Relaxed structures from a DFT study of the reaction Si-N + HCl → Si-Cl + H-N of one molecule with one Si-N bond in hydrogenated amorphous silicon carbonitride (SiCN:H) with 21% H (modelled as Si46N32C26H28)

They can include metastable forms, forms that only their symmetry keeps from distorting, and reference structures, such as a clean host or a free molecule. Many lattices were held, and may come from another functional. Learned potentials proposed many of the starting structures, and made any amorphous part.

A cell of the film with the gas or its products, at a minimum along the reaction's path (26 C, 1 Cl, 29 H, 32 N and 46 Si atoms), relaxed in r2SCAN+rVV10:
134
Lattice="10.6766 -0.1583 -0.1676 -0.1569 11.6929 0.0446 -0.16 0.0459 11.3852" pbc="T T T"
Si 6.571 5.177 0.189
H 1.868 7.644 0.213
Si 3.755 9.558 0.191
C 6.713 11.184 0.193
H 2.129 1.59 0.327
H -0.036 2.556 0.348
H 1.234 4.877 0.327
C 3.679 11.354 0.306
H 7.468 0.376 0.445
Si 4.712 2.992 0.502
N 5.627 6.673 0.459
Cl 9.479 2.943 0.582
H 1.444 11.076 0.81
H 10.524 6.987 1.25
C 9.479 7.32 1.266
H 6.975 3.117 1.406
C 6.155 3.846 1.376
Si 9.367 9.134 1.446
N 4.913 9.094 1.545
H 9.884 0.594 1.748
N 3.861 2.121 1.745
Si 6.177 10.332 1.814
H 8.938 6.667 1.948
Si 3.975 0.398 2.018
Si 5 7.396 1.956
H 2.622 8.061 1.987
Si 1.067 11.132 2.22
H 2.618 6.35 2.308
H 5.904 4.119 2.404
C 7.771 9.531 2.392
C 0.097 0.812 2.549
H 0.54 1.808 2.458
C 3.152 7.28 2.541
N 0.114 9.704 2.461
H 6.291 0.869 2.613
H 3.877 2.653 2.621
H 6.942 6.07 2.689
C 5.664 0.028 2.967
H 3.849 4.839 2.981
H 8.088 10.342 3.082
N 2.56 11.476 3.144
C 6.29 6.74 3.264
Si 7.4 8.262 3.71
H 1.403 4.356 3.795
Si 10.413 8.951 3.853
N 3.929 4.85 3.995
Si 10.296 0.383 4.114
H 8.613 1.931 4.069
H 0.969 8.372 4.247
N 9.069 7.866 4.252
N 8.717 0.969 4.396
Si 2.943 7.686 4.382
H 1.441 1.981 4.689
Si 5.238 5.848 4.655
N 10.018 10.383 4.683
H 6.255 1.998 4.789
Si 2.343 4.942 4.791
Si 2.984 11.181 4.828
N 6.474 9.132 4.897
Si 5.882 0.57 4.968
C 3.295 9.387 5.107
N 1.817 6.587 5.2
N 4.399 7.203 5.162
N 0.68 1.606 5.255
H 7.541 6.548 5.598
Si 4.933 8.725 5.593
N 4.28 0.504 5.708
Si 8.786 7.278 5.864
N 1.779 11.154 6.028
Si 8.652 0.856 6.122
H 9.458 3.013 6.133
H 2.108 2.987 6.185
C 2.507 3.986 6.34
C 5.576 5.232 6.402
Si 9.999 9.85 6.354
Si 7.02 9.711 6.46
C 6.937 11.611 6.479
H 6.532 4.712 6.562
N 9.967 6.278 6.637
Si 0.881 7.084 6.584
N 0.663 8.814 6.611
Si 2.181 9.62 6.595
Si 1.062 0.705 6.688
N 8.812 2.484 6.722
C 8.564 8.84 6.932
C 10.077 -0.123 6.953
Si 4.305 3.978 7.033
H 7.71 6.012 7.299
C 5.566 8.842 7.341
Si 4.148 1.001 7.498
N 4.979 2.497 7.665
Si 5.59 6.868 7.706
Si 2.075 4.745 8.027
C 2.213 1.013 8.21
C 7.351 6.522 8.188
Si 6.976 0.326 8.294
C 1.464 6.478 8.253
C 2.802 9.541 8.338
Si 8.933 2.731 8.431
Si 10.245 5.999 8.402
N 3.663 4.581 8.455
Si 8.252 8.054 8.612
Si 4.618 9.806 8.615
Si 9.864 -0.083 8.745
N 9.141 4.459 8.761
C 5.041 11.61 8.774
N 7.38 1.968 8.87
N 10.15 1.604 9.079
Si 1.967 11.031 9.141
N 8.1 11.073 9.137
C 4.44 6.926 9.247
Si 2.627 7.765 9.203
Si 5.864 2.703 9.259
N 1.286 3.852 9.258
Si 1.15 2.15 9.402
Si 7.66 5.166 9.361
C 9.816 7.491 9.52
N 0.335 10.688 9.516
C 6.071 4.408 9.845
Si 4.404 5.156 9.803
C 7.308 8.411 10.234
N 4.718 9.333 10.301
Si 0.074 9.197 10.422
Si 5.562 7.848 10.457
Si 5.136 0.223 10.64
N 5.093 1.965 10.635
Si 7.777 10.173 10.593
Si 1.892 3.973 10.923
C 1.929 8.524 10.915
N 7.94 5.679 10.98
Si 8.626 7.218 10.972
N 1.478 2.291 11.114
N 3.57 4.331 11.152
N 9.409 9.805 11.245

A cell of the film after the reaction (26 C, 1 Cl, 29 H, 32 N and 46 Si atoms), relaxed in r2SCAN+rVV10:
134
Lattice="10.6766 -0.1583 -0.1676 -0.1569 11.6929 0.0446 -0.16 0.0459 11.3852" pbc="T T T"
Si 6.554 5.159 0.208
H 1.836 7.652 0.215
Si 3.717 9.552 0.198
C 6.686 11.161 0.205
H 1.103 1.828 0.312
C 3.664 11.347 0.337
H 7.438 0.353 0.462
Si 4.705 2.969 0.541
N 5.613 6.656 0.474
H 1.398 11.116 0.806
Cl 0.631 4.28 1.125
H 10.511 6.992 1.248
C 9.466 7.324 1.275
H 7.014 3.102 1.379
C 6.175 3.815 1.39
Si 9.333 9.134 1.449
N 4.877 9.073 1.55
H 9.812 0.628 1.715
N 3.868 2.099 1.785
Si 6.139 10.309 1.826
Si 3.948 0.384 2.044
H 8.939 6.67 1.967
Si 4.968 7.376 1.965
H 2.593 8.032 1.978
Si 1.016 11.169 2.215
H 2.588 6.323 2.308
H 5.952 4.063 2.431
C 7.734 9.514 2.398
C 0.025 0.861 2.522
H 0.45 1.869 2.452
C 3.122 7.254 2.538
N 0.064 9.745 2.468
H 6.245 0.843 2.634
H 3.848 2.64 2.654
H 6.908 6.053 2.708
C 5.63 -0.005 2.992
H 3.812 4.813 2.994
H 8.047 10.325 3.089
N 2.504 11.49 3.151
C 6.255 6.724 3.281
Si 7.365 8.249 3.72
H 1.362 4.301 3.854
Si 10.374 8.968 3.858
N 3.893 4.831 4.009
Si 10.241 0.401 4.102
H 8.562 1.96 4.117
H 0.936 8.393 4.23
N 9.037 7.871 4.264
N 8.67 0.989 4.414
Si 2.907 7.668 4.374
H 1.402 1.988 4.675
Si 5.196 5.832 4.673
N 9.963 10.401 4.685
H 6.21 1.981 4.798
Si 2.308 4.925 4.807
Si 2.946 11.17 4.826
N 6.438 9.118 4.908
Si 5.848 0.55 4.978
C 3.263 9.375 5.096
N 0.646 1.6 5.238
N 1.767 6.578 5.179
N 4.353 7.186 5.174
H 7.499 6.555 5.609
Si 4.895 8.707 5.6
N 4.245 0.485 5.718
Si 8.749 7.277 5.873
N 1.732 11.133 6.014
Si 8.618 0.848 6.141
H 2.076 2.987 6.204
H 9.434 3.007 6.166
C 2.48 3.983 6.365
C 5.534 5.225 6.427
Si 9.958 9.852 6.358
Si 6.981 9.697 6.472
C 6.903 11.6 6.492
H 6.491 4.706 6.587
N 9.924 6.267 6.64
Si 0.838 7.074 6.566
N 0.616 8.808 6.594
Si 2.143 9.6 6.581
Si 1.028 0.694 6.665
N 8.798 2.468 6.755
C 8.529 8.836 6.946
C 10.047 -0.118 6.968
Si 4.266 3.974 7.07
H 7.677 5.997 7.315
C 5.527 8.825 7.351
Si 4.119 0.99 7.499
N 4.945 2.487 7.687
Si 5.553 6.852 7.73
Si 2.034 4.744 8.042
C 2.183 1 8.179
C 1.431 6.483 8.223
C 7.319 6.509 8.205
Si 6.94 0.312 8.308
C 2.765 9.519 8.328
Si 10.224 5.996 8.405
Si 8.905 2.719 8.462
N 3.618 4.564 8.5
Si 8.222 8.04 8.624
Si 4.579 9.791 8.621
Si 9.829 -0.092 8.765
N 9.111 4.444 8.783
C 5.004 11.595 8.785
N 7.351 1.953 8.895
Si 1.918 11.005 9.091
N 8.065 11.057 9.146
N 10.119 1.59 9.155
Si 2.582 7.737 9.214
Si 1.131 2.143 9.348
Si 5.83 2.691 9.283
N 1.228 3.823 9.251
C 4.402 6.909 9.272
Si 7.631 5.152 9.379
C 9.788 7.48 9.529
N 0.3 10.674 9.512
C 6.041 4.396 9.866
Si 4.361 5.139 9.853
C 7.279 8.388 10.249
N 4.685 9.325 10.309
Si 0.047 9.186 10.43
Si 5.527 7.835 10.473
Si 7.746 10.152 10.601
Si 5.112 0.2 10.656
N 5.069 1.941 10.658
H 1.725 5.724 10.689
Si 1.837 4.236 10.9
C 1.892 8.535 10.921
N 1.669 2.131 11.028
N 7.936 5.643 11.005
Si 8.606 7.194 10.987
H 2.475 1.53 11.24
N 3.563 4.279 11.207
N 9.38 9.802 11.246

A cell of the film after the reaction (26 C, 1 Cl, 29 H, 32 N and 46 Si atoms), relaxed in r2SCAN+rVV10:
134
Lattice="11.2932 -0.0652 0.0186 -0.0687 11.1147 0.2766 0.0202 0.2723 11.0325" pbc="T T T"
N 8.867 1.586 0.165
C 5.489 1.409 0.358
Si 1.499 2.75 0.45
N 8.293 5.793 0.518
N 2.699 10.962 0.494
Si 6.982 9.108 0.671
C 5.299 9.794 0.75
Si 9.945 2.87 0.797
C 4.63 4.486 0.905
Si 2.995 5.445 0.932
H 10.985 7.404 0.896
N 11.114 10.874 0.868
N 11.242 6.459 1.173
Si 4.437 8.184 1.235
H 9.24 9.046 1.343
C 8.551 9.91 1.3
C 2.841 2.219 1.546
N 0.15 2.329 1.456
Si 4.591 2.705 1.455
C 6.12 7.306 1.532
Si 5.752 0.135 1.732
Si 2.825 0.419 1.893
Si 5.722 5.415 2.015
Si 0.065 0.705 2.135
H 10.71 4.292 2.139
Si 8.493 5.376 2.224
C 9.698 3.951 2.307
H 2.515 2.724 2.467
N 7.082 4.467 2.538
N 7.068 0.559 2.612
C 2.287 5.752 2.811
Si 0.485 6.39 2.771
N 3.59 8.274 2.766
N 1.47 0.083 2.903
Si 8.448 10.912 2.941
C 4.234 11.087 3.107
C 9.982 0.854 3.322
C 5.074 2.707 3.252
N 8.294 6.899 3.291
H 11.065 5.23 3.421
C 5.064 5.897 3.594
Si 9.839 2.7 3.702
Si 6.843 3.177 3.705
Si 3.539 6.834 3.723
Si 6.474 7.202 3.67
H 1.638 3.237 3.898
Si 4.186 9.448 3.863
C 11.069 7.615 3.972
Si 9.281 8.064 4.107
H 0.373 8.586 4.127
Si 4.628 1.151 4.23
N 5.835 8.82 4.165
Si 2.114 4.583 4.275
N 8.275 2.63 4.369
Si 4.751 4.211 4.356
C 8.602 9.766 4.435
Si 1.829 11.011 4.89
N 2.92 9.634 5.098
C 3.03 1.237 5.245
N 6.123 3.768 5.185
Si 6.824 9.86 5.173
C 5.944 0.332 5.319
H 2.589 2.226 5.315
N 1.05 5.306 5.327
Si 9.74 11.078 5.301
N 10.563 3.086 5.382
N 3.449 4.414 5.426
N 6.892 6.664 5.46
N 3.551 7.106 5.531
H 6.715 1.067 5.566
Si 0.072 6.726 5.603
H 7.752 7.097 5.841
H 0.337 0.992 5.939
C 0.232 11.04 5.916
Si 8.934 2.714 5.981
H 6.148 7.164 5.956
Si 6.734 4.952 6.117
H 3.264 0.944 6.282
Si 2.724 8.423 6.322
N 8.966 0.919 6.375
Si 0.291 4.187 6.402
N 8.207 4.24 6.511
H 6.913 9.242 6.523
Si 3.798 5.734 6.613
C 1.001 7.923 6.625
Cl 9.273 8.082 6.616
H 5.395 11.205 6.561
H 0.337 8.735 6.898
H 0.347 10.512 6.868
C 10.725 5.588 7.112
N 5.515 5.448 7.262
Si 9.239 4.821 7.705
N 1.181 3.63 7.94
Si 0.851 6.597 7.891
H 6.668 7.723 7.929
Si 8.899 1.092 8.101
C 2.67 5.994 8.125
C 3.284 8.828 8.127
C 9.653 2.856 8.223
H 4.381 8.864 8.254
H 2.939 9.851 8.345
H 4.545 3.368 8.444
Si 6.541 6.334 8.39
H 6.518 0.951 8.528
N 8.184 5.703 8.729
N 7.373 1.251 8.993
H 8.934 3.03 9.033
Si 2.509 4.412 9.017
H 4.378 0.282 9.117
Si 11.271 3.059 9.119
H 10.437 10.578 9.134
N 4.158 3.773 9.3
Si 2.632 7.522 9.389
N 9.645 11.121 9.471
C 0.723 7.227 9.582
H 8.135 8.745 9.618
H 1.079 10.642 9.569
H 0.059 8.092 9.703
N 5.919 6.183 9.948
N 1.07 2.091 10.045
Si 5.425 4.533 10.291
Si 8.462 4.926 10.265
N 7.433 8.502 10.307
N 7.059 3.799 10.363
C 10.32 4.351 10.394
Si 1.237 0.409 10.479
Si 7.196 2.091 10.541
Si 4.445 0.289 10.603
H 4.408 6.973 10.583
C 1.818 4.751 10.844
Si 0.281 5.823 10.764
Si 9.6 0.239 10.938
Si 6.999 7.034 11.029
C 3.485 7.362 11.065

A cell of the film with the gas or its products, at a minimum along the reaction's path (26 C, 1 Cl, 29 H, 32 N and 46 Si atoms), relaxed in r2SCAN+rVV10:
134
Lattice="10.6766 -0.1583 -0.1676 -0.1569 11.6929 0.0446 -0.16 0.0459 11.3852" pbc="T T T"
N 3.897 4.3 -0.016
Si 6.61 5.206 0.184
H 1.86 7.682 0.186
Si 3.74 9.581 0.164
C 6.709 11.18 0.172
C 3.689 11.378 0.294
H 7.464 0.373 0.42
Si 2.317 3.713 0.37
Si 4.949 2.975 0.546
N 5.667 6.692 0.464
H 1.415 11.16 0.758
H 10.527 7.05 1.231
C 9.479 7.368 1.238
H 7.3 3.204 1.335
C 6.398 3.829 1.38
Si 9.355 9.178 1.416
N 4.901 9.104 1.517
H 9.849 0.676 1.673
N 4.027 2.124 1.74
H 2.047 3.653 1.808
Si 6.166 10.335 1.794
H 8.947 6.711 1.925
Si 5.004 7.41 1.943
H 2.625 8.067 1.941
Si 3.997 0.399 1.999
Si 1.038 11.224 2.167
H 2.618 6.361 2.282
H 0.499 1.907 2.387
H 6.172 4.053 2.427
C 7.76 9.553 2.368
N 0.088 9.792 2.429
C 0.053 0.911 2.49
C 3.154 7.292 2.506
H 6.284 0.857 2.611
H 4.014 2.65 2.621
H 6.939 6.089 2.695
H 3.921 4.906 2.919
C 5.665 0.011 2.966
H 8.067 10.369 3.057
N 2.536 11.546 3.105
C 6.288 6.762 3.267
Si 7.393 8.291 3.689
H 1.408 4.367 3.789
Si 10.404 9.017 3.82
N 3.965 4.878 3.936
Si 10.274 0.45 4.069
H 8.579 1.991 4.103
N 9.068 7.916 4.224
H 0.965 8.438 4.186
Si 2.937 7.715 4.338
N 8.696 1.016 4.384
H 1.439 2.028 4.66
Si 2.383 4.971 4.73
Si 5.23 5.87 4.666
N 9.994 10.444 4.653
H 6.241 2.005 4.758
Si 2.974 11.218 4.786
Si 5.877 0.576 4.949
N 6.461 9.151 4.879
N 1.801 6.615 5.133
N 4.375 7.223 5.15
C 3.295 9.42 5.055
N 0.674 1.647 5.216
H 7.528 6.586 5.571
Si 4.919 8.743 5.572
N 4.274 0.52 5.688
Si 8.773 7.323 5.828
N 1.757 11.173 5.971
Si 8.648 0.868 6.111
H 9.547 2.971 6.155
H 2.136 3.071 6.186
C 2.599 4.053 6.272
Si 9.986 9.891 6.325
C 7.084 -0.067 6.413
Si 7.005 9.728 6.441
C 5.532 5.27 6.451
Si 0.87 7.109 6.52
Si 2.17 9.64 6.538
Si 1.054 0.731 6.64
H 6.493 4.759 6.613
N 9.949 6.315 6.587
N 0.648 8.84 6.554
N 8.839 2.488 6.712
C 10.076 -0.09 6.949
C 8.553 8.871 6.905
Si 4.287 4.001 7.1
H 7.685 6.044 7.276
C 5.547 8.847 7.325
Si 4.145 1.019 7.475
N 4.989 2.511 7.664
Si 5.565 6.879 7.72
Si 2.034 4.764 7.91
C 2.215 1.014 8.152
C 1.447 6.497 8.198
C 7.338 6.55 8.172
Si 6.969 0.334 8.271
Si 10.221 6.08 8.34
C 2.79 9.544 8.289
Si 8.952 2.723 8.417
N 0.911 3.7 8.583
N 3.526 4.437 8.584
Si 8.23 8.091 8.585
Si 4.602 9.819 8.59
N 9.098 4.474 8.739
Si 9.85 -0.062 8.756
N 7.392 1.974 8.841
C 5.032 11.62 8.754
Si 1.939 11.029 9.049
N 8.081 11.065 9.104
N 10.127 1.586 9.186
Si 5.89 2.716 9.244
H 0.268 4.139 9.24
Si 2.603 7.769 9.178
Si 1.162 2.184 9.299
Si 7.638 5.189 9.341
C 4.395 6.891 9.259
C 9.802 7.54 9.477
N 0.329 10.697 9.479
C 6.05 4.431 9.839
Si 4.335 5.112 9.865
C 7.288 8.415 10.211
N 4.697 9.331 10.27
Si 5.541 7.845 10.444
Si 0.069 9.221 10.395
Si 5.145 0.225 10.62
N 5.182 1.962 10.634
Si 7.761 10.176 10.564
N 1.763 2.335 10.893
Si 8.629 7.242 10.942
C 1.912 8.56 10.886
N 7.976 5.684 10.957
H 2.26 1.504 11.241
N 9.395 9.828 11.207
Cl 0.771 5.262 11.325

A cell of the film after the reaction (26 C, 1 Cl, 29 H, 32 N and 46 Si atoms), relaxed in r2SCAN+rVV10:
134
Lattice="10.6766 -0.1583 -0.1676 -0.1569 11.6929 0.0446 -0.16 0.0459 11.3852" pbc="T T T"
N 3.894 4.323 0.002
Si 6.596 5.198 0.19
H 1.88 7.666 0.188
Si 3.752 9.572 0.166
C 6.722 11.176 0.174
Si 2.292 3.768 0.319
C 3.694 11.369 0.294
H 7.48 0.368 0.417
N 5.669 6.691 0.47
Si 4.923 2.978 0.564
H 1.423 11.159 0.758
H 10.534 7.027 1.242
C 9.486 7.348 1.248
H 7.281 3.192 1.34
C 6.382 3.822 1.388
Si 9.366 9.162 1.418
N 4.916 9.107 1.524
H 9.851 0.66 1.678
N 3.988 2.123 1.744
H 1.978 3.681 1.747
Si 6.181 10.336 1.799
H 8.951 6.699 1.939
Si 5.017 7.415 1.95
Si 3.995 0.396 2
H 2.641 8.084 1.952
Si 1.045 11.214 2.166
H 2.627 6.375 2.277
H 0.502 1.897 2.38
H 6.162 4.05 2.435
C 7.774 9.548 2.374
N 0.096 9.782 2.431
C 0.058 0.902 2.49
C 3.167 7.301 2.509
H 6.289 0.866 2.613
H 3.948 2.652 2.623
H 6.952 6.088 2.697
H 3.975 4.946 2.882
C 5.673 0.016 2.966
H 8.088 10.365 3.058
N 2.542 11.531 3.109
C 6.307 6.764 3.274
Si 7.413 8.287 3.699
H 1.438 4.372 3.758
Si 10.416 9.017 3.827
N 3.997 4.89 3.898
Si 10.295 0.451 4.075
H 8.65 2.021 4.12
N 9.087 7.906 4.237
H 0.99 8.462 4.199
Si 2.95 7.715 4.343
N 8.723 1.042 4.402
H 1.51 1.958 4.644
Si 2.415 4.983 4.689
Si 5.248 5.869 4.668
N 9.994 10.444 4.657
H 6.257 2.001 4.777
Si 2.988 11.204 4.789
N 6.479 9.142 4.89
Si 5.892 0.568 4.958
N 1.805 6.616 5.119
C 3.316 9.411 5.06
N 0.724 1.626 5.204
N 4.384 7.212 5.162
H 7.55 6.568 5.576
Si 4.935 8.734 5.579
N 4.286 0.511 5.693
Si 8.796 7.3 5.842
N 1.768 11.147 5.969
Si 8.687 0.865 6.125
H 2.193 3.093 6.136
H 8.631 3.24 6.22
C 2.663 4.073 6.219
Si 9.996 9.881 6.327
C 7.109 -0.074 6.418
C 5.541 5.265 6.466
Si 0.875 7.095 6.522
Si 2.184 9.621 6.544
Si 7.022 9.717 6.454
Si 1.08 0.712 6.635
H 6.505 4.767 6.643
N 9.964 6.275 6.603
N 0.655 8.828 6.558
N 8.949 2.449 6.776
C 8.571 8.855 6.917
C 10.098 -0.095 6.955
Si 4.297 3.993 7.114
H 7.692 6.039 7.287
C 5.558 8.841 7.332
Si 4.149 1.01 7.482
H 0.248 3.413 7.485
N 4.999 2.504 7.673
Si 5.571 6.879 7.725
Si 2.043 4.767 7.846
C 2.225 0.994 8.153
C 1.473 6.489 8.188
C 7.338 6.546 8.18
Si 6.976 0.328 8.282
N 0.851 3.642 8.287
C 2.801 9.532 8.295
Si 10.252 5.986 8.371
Si 8.937 2.71 8.496
N 3.479 4.385 8.61
Si 8.258 8.065 8.595
Si 4.611 9.812 8.596
N 9.069 4.453 8.744
Si 9.866 -0.083 8.76
C 5.04 11.614 8.761
N 7.378 1.962 8.9
Si 1.948 11.019 9.057
N 8.094 11.058 9.109
N 10.128 1.574 9.177
Si 1.133 2.237 9.217
Si 2.614 7.76 9.174
Si 5.875 2.708 9.27
Si 7.624 5.182 9.347
C 4.395 6.877 9.256
C 9.819 7.493 9.487
N 0.337 10.673 9.48
C 6.03 4.429 9.841
Si 4.315 5.102 9.861
C 7.302 8.4 10.216
N 4.71 9.319 10.274
Si 5.551 7.831 10.444
Si 0.08 9.191 10.395
Si 5.151 0.221 10.629
Si 7.772 10.162 10.566
N 5.153 1.961 10.653
N 1.779 2.429 10.778
C 1.927 8.544 10.887
N 7.966 5.667 10.966
Si 8.637 7.218 10.951
H 2.349 1.616 11.055
Cl 0.766 5.279 11.183
N 9.407 9.806 11.207

A cell of the film with the gas or its products, at a minimum along the reaction's path (26 C, 1 Cl, 29 H, 32 N and 46 Si atoms), relaxed in r2SCAN+rVV10:
134
Lattice="11.2932 -0.0652 0.0186 -0.0687 11.1147 0.2766 0.0202 0.2723 11.0325" pbc="T T T"
N 8.809 1.576 0.196
C 5.473 1.456 0.417
N 8.256 5.834 0.408
Si 1.459 2.776 0.468
N 2.644 10.995 0.548
Si 6.924 9.149 0.621
C 5.23 9.849 0.68
Si 9.888 2.866 0.788
C 4.543 4.515 0.796
Si 2.92 5.48 0.863
N 11.059 10.888 0.889
H 10.803 7.288 0.966
Si 4.299 8.263 1.114
N 11.211 6.377 1.166
H 9.194 8.959 1.249
C 8.528 9.838 1.293
C 5.976 7.359 1.356
N 0.095 2.35 1.493
Si 4.563 2.761 1.476
C 2.811 2.278 1.562
Si 5.715 0.124 1.738
Si 2.779 0.485 1.922
Si 5.615 5.413 1.899
H 10.56 4.296 2.106
Si 8.352 5.371 2.087
Si 0.005 0.703 2.15
C 9.556 3.939 2.265
N 6.965 4.407 2.283
H 2.482 2.782 2.48
N 7.052 0.324 2.643
N 3.495 8.349 2.677
C 2.262 5.764 2.794
Si 0.4 6.207 2.767
N 1.427 0.159 2.93
N 8.018 6.864 3.038
Si 8.45 10.71 2.988
C 4.191 11.14 3.112
Si 6.304 7.367 3.23
C 9.914 0.753 3.333
C 5.047 2.78 3.31
H 11.267 4.858 3.307
C 5.019 6.022 3.474
Si 9.772 2.635 3.631
Si 6.828 3.281 3.601
Si 3.457 6.907 3.643
Si 4.095 9.486 3.819
H 1.832 3.186 3.927
C 10.728 7.257 3.995
N 5.772 8.836 4.044
H 11.206 8.244 4.089
Si 4.609 1.184 4.243
N 8.188 2.567 4.266
Si 4.832 4.383 4.33
Si 2.205 4.564 4.284
Si 8.882 7.614 4.324
C 8.603 9.554 4.55
N 6.348 4.218 4.933
Si 1.775 11.07 4.905
N 2.824 9.667 5.049
H 6.867 1.046 5.076
Si 6.779 9.806 5.109
C 6.017 0.379 5.231
C 3.036 1.234 5.311
N 10.489 3.014 5.323
N 1.059 5.171 5.318
Si 9.7 10.987 5.324
N 3.568 4.498 5.438
N 3.427 7.182 5.449
H 2.655 2.236 5.492
Si -0.003 6.518 5.54
N 7.979 6.776 5.625
Si 8.827 2.633 5.867
H 0.259 0.956 6.036
Si 7.076 5.262 5.956
C 0.195 11.024 5.955
Si 2.506 8.448 6.233
H 5.803 0.481 6.304
H 3.291 0.833 6.307
N 8.899 0.888 6.37
Si 0.249 4.083 6.366
H 7.786 7.441 6.383
H 6.777 9.087 6.395
Si 3.895 5.883 6.542
C 0.791 7.841 6.497
N 8.155 4.057 6.564
H 0.018 8.584 6.719
H 0.346 10.441 6.869
N 5.698 5.785 6.991
C 10.655 5.489 7.06
H 5.183 10.154 7.429
Si 9.228 4.634 7.716
Si 0.767 6.542 7.816
N 1.172 3.607 7.922
H 7.059 7.764 7.965
Si 8.861 1.085 8.111
C 2.66 6.05 8.057
C 2.731 8.978 8.078
H 1.854 9.637 8.172
C 9.674 2.773 8.315
H 4.546 3.383 8.335
Si 6.657 6.405 8.294
H 3.564 9.602 8.378
Cl 5.784 9.752 8.491
H 6.514 0.859 8.613
N 8.221 5.641 8.672
Si 2.502 4.445 8.936
N 7.343 1.288 9.011
Si 11.289 3.038 9.135
H 4.182 0.551 9.165
H 9.064 2.885 9.215
N 4.173 3.836 9.173
H 10.425 10.607 9.179
Si 2.467 7.547 9.319
C 0.593 7.163 9.516
N 9.574 11.076 9.485
H 11.203 7.952 9.633
H 1.019 10.654 9.619
H 8.227 8.81 9.681
N 5.907 6.233 9.814
N 1.055 2.091 10.083
Si 5.409 4.581 10.196
Si 8.436 4.915 10.211
N 7.017 3.824 10.325
N 7.45 8.554 10.278
C 10.286 4.326 10.391
Si 1.191 0.418 10.523
Si 7.156 2.122 10.546
H 4.304 7.034 10.476
Si 4.37 0.395 10.625
Si 0.214 5.79 10.725
C 1.776 4.756 10.783
Si 6.963 7.073 10.921
Si 9.539 0.228 10.957
C 3.379 7.408 10.965

A cell of the film with the gas or its products, at a minimum along the reaction's path (26 C, 1 Cl, 29 H, 32 N and 46 Si atoms), relaxed in r2SCAN+rVV10:
134
Lattice="11.2932 -0.0652 0.0186 -0.0687 11.1147 0.2766 0.0202 0.2723 11.0325" pbc="T T T"
N 8.798 1.582 0.198
C 5.456 1.455 0.409
N 8.244 5.84 0.412
Si 1.443 2.771 0.466
N 2.63 10.991 0.547
Si 6.912 9.148 0.628
C 5.215 9.843 0.684
Si 9.877 2.871 0.786
C 4.526 4.51 0.799
Si 2.902 5.471 0.869
N 11.047 10.884 0.885
H 10.783 7.292 0.968
Si 4.284 8.257 1.117
N 11.197 6.384 1.169
H 9.184 8.962 1.257
C 8.516 9.84 1.301
C 5.961 7.355 1.36
N 0.08 2.346 1.491
Si 4.547 2.756 1.473
C 2.794 2.273 1.562
Si 5.699 0.124 1.733
Si 2.763 0.48 1.92
Si 5.603 5.407 1.898
H 10.552 4.297 2.106
Si 8.341 5.372 2.089
Si 11.285 0.634 2.169
C 9.548 3.941 2.266
N 6.956 4.406 2.284
H 2.465 2.778 2.48
N 7.042 0.346 2.623
N 3.475 8.342 2.676
C 2.239 5.752 2.789
Si 0.38 6.217 2.773
N 1.413 0.154 2.931
N 8.004 6.862 3.045
Si 8.429 10.715 2.996
C 4.175 11.135 3.109
Si 6.287 7.362 3.232
C 9.902 0.751 3.339
C 5.034 2.775 3.305
H 11.228 4.881 3.327
C 5.002 6.015 3.472
Si 9.761 2.637 3.634
Si 6.815 3.278 3.601
Si 3.437 6.894 3.632
Si 4.077 9.479 3.818
H 1.791 3.185 3.933
C 10.715 7.275 4.002
N 5.755 8.834 4.039
H 11.185 8.266 4.092
Si 4.596 1.18 4.236
N 8.178 2.573 4.269
Si 4.813 4.374 4.326
Si 2.18 4.561 4.285
Si 8.863 7.618 4.331
C 8.575 9.558 4.566
N 6.328 4.212 4.935
Si 1.762 11.063 4.907
H 6.865 1.042 5.024
N 2.81 9.66 5.054
Si 6.75 9.793 5.125
C 6.015 0.384 5.211
C 3.026 1.229 5.307
N 10.476 3.024 5.324
N 1.046 5.186 5.323
Si 9.685 10.989 5.334
N 3.547 4.482 5.433
N 3.396 7.159 5.427
H 2.644 2.231 5.486
Si -0.012 6.538 5.547
N 7.953 6.781 5.63
Si 8.817 2.642 5.87
H 0.248 0.969 6.021
Si 7.052 5.262 5.956
C 0.185 11.029 5.962
Si 2.502 8.425 6.227
H 5.822 0.517 6.283
H 3.284 0.832 6.304
N 8.886 0.898 6.374
Si 0.234 4.095 6.369
H 7.752 7.447 6.382
H 6.702 9.07 6.407
Si 3.869 5.869 6.534
C 0.779 7.863 6.514
N 8.14 4.066 6.564
H 0.01 8.611 6.731
H 0.351 10.466 6.888
N 5.673 5.78 6.99
C 10.642 5.505 7.064
H 5.192 10.418 7.598
Si 9.212 4.651 7.714
Si 0.753 6.556 7.822
N 1.158 3.605 7.918
H 6.988 7.782 7.972
C 3.03 8.81 8.032
Si 8.849 1.105 8.112
C 2.637 6.037 8.051
H 4.113 8.665 8.101
C 9.667 2.791 8.308
H 4.536 3.405 8.325
Si 6.628 6.409 8.295
H 2.856 9.869 8.274
Cl 5.912 9.911 8.533
H 6.488 1.02 8.565
N 8.2 5.655 8.671
Si 2.484 4.439 8.934
N 7.34 1.347 9.005
Si 11.277 3.042 9.132
H 4.148 0.541 9.164
H 9.05 2.905 9.201
N 4.159 3.838 9.172
H 10.388 10.6 9.175
Si 2.476 7.53 9.321
C 0.594 7.182 9.52
N 9.553 11.091 9.489
H 11.208 7.973 9.646
H 1.028 10.641 9.605
H 8.236 8.798 9.703
N 5.887 6.237 9.818
N 1.04 2.087 10.079
Si 5.391 4.584 10.2
Si 8.422 4.925 10.211
N 7.002 3.839 10.338
N 7.445 8.552 10.284
C 10.274 4.336 10.39
Si 1.179 0.41 10.514
H 4.292 7.023 10.49
Si 4.356 0.386 10.621
Si 7.146 2.138 10.553
Si 0.206 5.799 10.727
C 1.76 4.752 10.782
Si 6.948 7.073 10.924
Si 9.524 0.232 10.962
C 3.364 7.396 10.976
